[DFT-HSE06] Mg2HgZnTe4 (space group Pmm2), +0.8% biaxial strain in the (100) plane: computed band gap = 1.72 eV
[DFT-PBEsol] GaPSSe3 (space group P1), +1% biaxial strain in the (001) plane: computed smallest direct gap = 1.800 eV
[DFT-r2SCAN] Ga3Al2P3Sb2 (space group Imm2), -1% biaxial strain in the (001) plane: longest distance from Sb to its first shell of neighbours = 2.642 Å, strain normal to the (001) plane = 0.903 %
[DFT (LDA)] PbZrO3 (space group P21/m), at 16 GPa: computed band gap = 2.63 eV
[DFT (LDA)] Al2Ir (space group Pmmm): density of states within about 0.2 eV of the Fermi level = 0.310 states/eV per atom
[r2SCAN+D3(BJ)+SOC] Y3Cu2Ag (space group P4/mmm): formation energy = -0.26 eV/atom
[SCAN] VRhSb (space group F-43m), at 7.5 GPa: volume = 17.3 Å³/atom
[DFT-HSE06] LaNbSi3 (space group P63/mmc) (remark: doubtful: it includes the strain energy of another functional's geometry): formation energy = -0.71 eV/atom
[DFT-r2SCAN] Ag8Al (space group I4/mmm), +1.5% biaxial strain in the (110) plane: strain normal to the (110) plane = -2.098 %
[mBEEF] LaRu2GeP (space group I4mm), -1% biaxial strain in the (001) plane: density of states within about 0.2 eV of the Fermi level = 0.430 states/eV per atom, energy relative to the unstrained cell = 3.701 meV/atom, mean in-plane stress, positive in tension = -3.244 GPa
[DFT-PBEsol] InB3P4 (space group P-4m2): bulk modulus = 130 GPa
[DFT-r2SCAN] FeB-type titanium monosilicide (space group Pnma), -0.8% biaxial strain in the (100) plane: longest distance from Si to its first shell of neighbours = 2.755 Å, strain normal to the (100) plane = 0.672 %
[DD-r2SCANH] Cd3S2Se (space group R3m): computed smallest direct gap = 1.951 eV
[DFT-PBEsol] SrCaPtZn (space group F-43m): bulk modulus = 50 GPa
[TASK] LiLa2CuO2S2 (space group P-4m2) (remark: doubtful): hole mass (harmonic mean over directions) = 0.992 m_e
[MACE-MPA-0 (machine-learned potential)] AuB4 (space group R-3m): volume = 8.9 Å³/atom
[PBEsol+D3(BJ)] Ba3Zn3SbAs2H3 (space group R3): volume = 19.8 Å³/atom
[revTPSS] ZrSiC2 (space group P3m1): mean electron effective mass = 0.26 m_e
[DFT-PBEsol] In3AlP3Sb (space group Pmm2), +3% biaxial strain in the (100) plane: energy relative to the unstrained cell = 17.59 meV/atom, mean in-plane stress, positive in tension = 3.459 GPa
[DFT-HSE06] CdScAsS (space group R3m): lowest optical phonon at the zone centre (negative if imaginary) = 43.29 cm⁻¹
[DFT-r2SCAN] InAl4P4As (space group R3m), +1% uniaxial strain along [1-100]: volume = 22.1 Å³/atom
[PET-MAD-S 1.6+D3(BJ) (machine-learned potential)] Al3NAs2 (space group I-4m2): mean lattice thermal conductivity at 300 K = 24.63 W/(m K), lattice thermal conductivity across the c axis at 300 K = 26.44 W/(m K), mean lattice thermal conductivity at 300 K with a single isotope of each element = 24.64 W/(m K)
[DFT-r2SCAN] wolframite-type gallium tantalate (space group P2/c), +1% uniaxial strain along [100], other dimensions held (remark: without LO-TO splitting): highest zone-center phonon frequency = 830 cm-1
[DFT-HSE06] YScS2 (space group P4/mmm) (remark: doubtful: it includes the strain energy of another functional's geometry): energy of mixing from ScS and YS in the Fm-3m structure = 39.73 meV/atom